hydroxylated α-cristobalite SiO2(101) (4.9 OH/nm², single silanols), etch step (*O)3Si(SH) + HF(g) → (*O)3SiF + H2S(g) (HF replacing SH), lateral cell size: 1.63 nm² | HSE06-D3(BJ)//r²SCAN+rVV10 with a ωB97M-V cluster correction (remark: not checked against measurements) | initial-state adsorption energy Ead (negative for binding) -0.45 eV | energy of reaction for infinitely separated reactants and products -0.69 eV | energy of reaction from infinitely separated reactants to surface-bound products prior to desorption -0.99 eV | desorption energy of the gas-phase product 0.29 eV
Ge(110) with a monolayer of H (one on each outermost Ge atom), etch step (*Ge)(*GeH)2GeH + H2(g) → (*Ge)(*GeH)GeH2 + *GeH2 (H2 breaking the Ge-Ge chain bond), lateral cell size: 1.36 nm² | HSE06-D3(BJ)//r²SCAN+rVV10 with a CCSD(T) cluster correction (remark: not checked against measurements) | initial-state adsorption energy Ead (negative for binding) -0.04 eV | ΔE (separated reactants → product) 0.91 eV